{"formula": "AB-type thermal ALD process for Ir on Ir(211) (A = Ir(C2H4)2Cp, B = CH3OH)", "case": "doses: 10 Pa for 2 s then 100 Pa for 10 s, with 5 s purges", "xc": "a mean-field microkinetic model on rev-vdW-DF2 (worse than guessing on published processes)", "remark": "this model missed its lab check; every site acts as a step edge in the model; the precursor already loosens a ligand as it lands; the model has no sink for the precursor's carbon, so any that stays limits growth; no growth of Ir, with solid C favoured; that may be false, as this functional puts deposition too far uphill", "net Ir growth per cycle (100 °C) [atoms/nm²]": 0.00, "net Ir growth per cycle (200 °C) [atoms/nm²]": 0.00, "net Ir growth per cycle (300 °C) [atoms/nm²]": 0.00, "net Ir growth per cycle (400 °C) [atoms/nm²]": 0.00}
{"formula": "thermal ALD of IrSi on its own Si-terminated (011) face (lattice constants c > a > b) with the Ir[MeC(NMe)2](CO)2 half-cycle followed by the Si2H6 half-cycle", "case": "doses: 10 Pa for 2 s then 100 Pa for 10 s, with 5 s purges, Me-amd: N,N'-dimethylacetamidinate", "xc": "a mean-field microkinetic model on RPBE//rev-vdW-DF2 (worse than guessing on published processes)", "remark": "this model missed its lab check; growth from the precursor alone may be false; the precursor already loosens a ligand as it lands; the model has no sink for the precursor's carbon, so any that stays limits growth; no growth of IrSi, with solid Si3N4 favoured; that may be false, as this functional puts deposition too far uphill; not yet steady", "net Ir growth per cycle (200 °C) [atoms/nm²]": 0.0065, "net Si growth per cycle (200 °C) [atoms/nm²]": 0.013}